Simulation summary

LiBaSb (P6_3/mmc), neutral Sb vacancy (V_Sb), 24-atom cell, from the pure elements by GAM (remark: doubtful) -> formation energy 2.68 eV
VAgAl2 (P4/mmm), neutral Al-on-Ag antisite (Al_Ag), 32-atom cell, from the pure elements by r²SCAN+D3(BJ)-ATM -> formation energy 0.79 eV
Sn2GeSi (I-42d), neutral Ge vacancy (V_Ge), 32-atom cell, from the pure elements by PBEsol (remark: doubtful) -> formation energy 1.62 eV
LaInAl (Pnma), neutral Al vacancy (V_Al), 24-atom cell, from the pure elements by HSE06 (remark: doubtful: it includes the strain energy of another functional's geometry) -> formation energy 1.38 eV
PtNi3Si5 (P3m1), neutral Ni vacancy (V_Ni) (next to 4 Si), 36-atom cell, from the pure elements by MACE-MPA-0 (machine-learned potential) -> formation energy 0.38 eV
Sb2Te5, neutral Sb vacancy (V_Sb) in a sheet, 35-atom cell, Sb-rich by PBEsol -> formation energy 1.13 eV
VMo2 (I4/mmm), neutral H interstitial, 27-atom cell, Mo-rich by PET-OMat-S (machine-learned potential) -> formation energy 0.09 eV
Ca2Rh3P (R-3m), neutral Ca vacancy (V_Ca), 24-atom cell, from the pure elements by r²SCAN -> formation energy 1.97 eV